With r2SCAN+rVV10, we obtain for AlMe3 adsorbed on Si(100)-(2×1), with one OH and one H on each dimer, and every OH on the same side of the row (coverage 0.85 per nm², reacted: split into AlC2H7O (with OH from the surface, on O) and CH3 (on Si), 1 Al-C bond opened) (remark: not checked against measurements; counts from the monomer, though the vapour can be largely dimers; other products may be lower) a reaction energy for chemisorption from the gas, with reaction at the surface (negative = exothermic) of -1.91 eV.
With RPBE//rev-vdW-DF2, we obtain for AlH2(N(CH3)2) adsorbed on Al/Ir-terminated IrAl(110) (remark: the same calculation in rev-vdW-DF2 missed its lab check; a bond is so stretched that an adsorbate may be little more than its pieces) an E_ads (negative if bound) of -3.04 eV and a ΔE_f [Al(s), CH4(g), NH3(g), H2(g) reference] of -0.28 eV.
With DFT (r2SCAN), we obtain for a Ga atom (bonded to 4 O at 1.83 to 1.85 Å) in InGaZnO4 in a low-density amorphous state at 5.53 g/cm³ (sample 3, generated by quenching, no defect introduced) (remark: such values missed their lab check; a learned potential made the glass) a ⁷¹Ga quadrupole coupling C_Q (eQV_zz/h) of -7.4 MHz and an asymmetry parameter of the nuclear quadrupole interaction of 0.57.
Calculations on ZrB2 (P6/mmm) (AlB2-type crystal, [0001] shear loading on (11-20), cell otherwise free to relax) with RPBE (remark: the same calculation in r2SCAN missed its lab check; in r2SCAN an instability sets in before the peak) yield a τ_ideal (true shear stress, first peak) of 45.6 GPa.
With rev-vdW-DF2, we obtain for *CCHCCHO + *O → *CCHCCO + *OH on Ru(10-11) a length of the breaking C-H bond in the transition state of 1.50 Å, a H-O separation at the saddle point for the nascent bond of 1.23 Å, a magnitude of the imaginary vibrational wavenumber at the saddle point, slab kept rigid of 1629 cm-1, a total net Bader charge of the adsorbed species in the TS geometry of -1.88 e and a ZPE difference between transition state and initial state of -0.19 eV.
Calculations on Zn-Zr co-doped wurtzite AlN with 25% Zn and 25% Zr on the cation sites (zero stress, one Al24Zn12Zr12N48 special quasirandom structure (SQS), single-domain) with r2SCAN+rVV10 (remark: this method missed its lab check) yield a piezoelectric strain constant d33 of 23.2 pm/V, a piezoelectric strain constant d31 of -8.4 pm/V, a piezoelectric strain constant d15 of -3.6 pm/V and a piezoelectric strain coefficient d33,f of a laterally clamped film, along c of 13.12 pm/V.
With DD-PBE0 on HSE06 geometries, we obtain for titanium substituting for hafnium in m-HfO2 (charge -1, spin 1/2, about C1 symmetry, nucleus: Hf with 7 O at 2.05 to 2.26 Å, 3.4 Å from the atom with the most spin) a spin density integrated over the atom's Voronoi cell of 0.003 electrons.
Calculations on the reaction NbCl2* + H* → NbCl* + HCl* on Si-terminated NbSi2(10-12) with harmonic transition-state theory on RPBE//rev-vdW-DF2 (remark: the surface itself rearranges) yield a log10 k_fwd (s⁻¹ per site, unit coverages) at 200 °C of 4.4, a log10 k_fwd (s⁻¹ per site, unit coverages) at 300 °C of 6.1 and a log10 k_fwd (s⁻¹ per site, unit coverages) at 400 °C of 7.4.